crystal & system & theory & remark & energy of the singlet relative to the triplet [kJ/mol] \\
\hline
gaseous Mo(CH3CH(CH3)O)Br3 & - & ωB97M-V//ωB97X-D3(BJ) & the singlet is spin-contaminated, so the true gap may be twice this & 33.6 \\
gaseous Mo(SiH3O)(acac)2(OH) & acac: acetylacetonate & ωB97M-V//ωB97X-D3(BJ) & the singlet is spin-contaminated, so the true gap may be twice this & 34.8 \\
gaseous Ni(EtCp)(SiH3) & - & r²SCAN-D4//ωB97X-D3(BJ) & the singlet is spin-contaminated, so the true gap may be twice this & 23.1 \\
gaseous RhH(SH)Cl3 & - & PBE0-D3(BJ)//ωB97X-D3(BJ) & the singlet is spin-contaminated, so the true gap may be twice this; a species has a lower, rearranged form & 4.5 \\